Q: What does HISS give for a single Si vacancy in the near-interface region of Si4O5N2 on (001)-oriented Si (in Si, 3.3 Å from interface 2, site coordinated by 4 Si, EF at the Si VBM, chemical potential referenced to Si) (remark: one site in one model; includes a wider rearrangement of the stack; probably a metastable form; not converged with the cell's size; not checked against measurements)?
A: The formation energy (q = 0) is 3.81 eV.

Task: estimate the r2SCAN+rVV10//rev-vdW-DF2 result for the reaction MoI4(g) → Mo(s) + 4 I(g) (remark: this method missed its lab check, putting depositions too far uphill).
Answer: electronic energy of reaction 5.72 eV, reaction free energy ΔG(T = 200 °C, pi = 1 bar for each gas) 4.37 eV, reaction free energy ΔG(T = 300 °C, pi = 1 bar for each gas) 4.09 eV and reaction free energy ΔG(T = 400 °C, pi = 1 bar for each gas) 3.80 eV

Q: What does DD-RSH-CAM give for interstitial Co in ScAl7N8 (Cm) (an ordered alloy) (remark: a lower state may be missing; less sure for a partly filled d or f shell; a charge may not be stable; this method missed its lab check)?
A: The E(3+/2+) - E_VBM is 0.06 eV and the E_CBM - E(3+/2+) is 5.96 eV.

Q: What does LAK ΔSCF on r2SCAN geometries give for an In atom (with a share of the trapped electrons; neighbours O at 2.21, 2.21, 2.24 and 2.29 Å; nearest metal In at 3.14 Å; 1.76 Å from the defect) at an O vacancy (charge 0; the missing O was bonded to 3 In; nearest metals In at 1.8 Å, In at 1.9 Å, In at 2.3 Å, Ga at 3.2 Å and Zn at 3.6 Å) in low-density a-InGaZnO4 (ρ = 4.75 g/cm³) (remark: not checked against measurements; a learned potential made the glass)?
A: The ΔEB(In 3d) with respect to the pristine-film In average is -0.16 eV.

Task: estimate the RPBE//rev-vdW-DF2 result for the reaction TiCpCl3* + Si* → TiCpCl2* + SiCl* on Si-terminated C49-TiSi2(021) (axes a < c < b) (remark: a lower path, on which other bonds change too, may exist; the barrier may be too low, as DFT didn't follow the whole path).
Answer: Ea relative to separately adsorbed reactants 0.46 eV

Task: estimate the RPBE//rev-vdW-DF2 result for the dissociation of adsorbed Sc(CH3NCH2) into adsorbed Sc and adsorbed CH3NCH2 on the mixed Al/Sc-terminated Al3Sc(111) surface (remark: the saddle is mainly another motion than the bond's breaking).
Answer: forward barrier Ea,fwd, referenced to the adsorbed reactant 1.08 eV

Q: What does DFT-HSE06 give for a C vacancy near the interface of SiO2 on the (0001) and (000-1) faces of 4H-SiC (5.8 Å into 4H-SiC from interface 2 (C face, (000-1), 4H-SiC/SiO2), site bonded to 4 Si) (remark: one site in one model; this method missed its lab check)?
A: The (+2/+1) charge transition level above the VBM of 4H-SiC is 1.58 eV, the +2/+1 transition level below the CBM of 4H-SiC is 1.55 eV, the defect level (+2/+1) above EV of a-SiO2 is 4.02 eV, the trap depth below the conduction band of amorphous SiO2, +2/+1 transition is 3.45 eV, the (+1/0) charge transition level above the VBM of 4H-SiC is 1.68 eV and the +1/0 transition level below the CBM of 4H-SiC is 1.46 eV.

Q: What does HSE06 ΔSCF on r2SCAN+rVV10 geometries give for a surface Si atom (bonded to H and 2 Si, and to In of the adsorbate; 0.1 Å above the adsorbate-free surface's top heavy atom) beside reacted InCl3 (inserted into a surface Si-Si bond) on H-covered Si(100)-p(2×1) with all dimers doubly occupied (one H per dimer Si) (coverage 0.85 × 10¹⁴ cm⁻²) (remark: its lab check passed, but had no case like this; other products may be lower)?
A: The Si 2p3/2 XPS peak position on a binding-energy scale zeroed at the adsorbate-free surface's vacuum level and calibrated with one measured line is 104.09 eV and the Si 2p3/2 core-level shift with respect to the substrate line is 0.17 eV.